First-principles data

| crystal | space group | method | hole eff. mass (directional harmonic avg.) [m0] | highest Gamma-point phonon wavenumber of the calculated cell [cm^-1] |
|---|---|---|---|---|
| ordered SrS$_{0.25}$Se$_{0.75}$ | Pmmm | r²SCAN | 0.494 | 208.8 |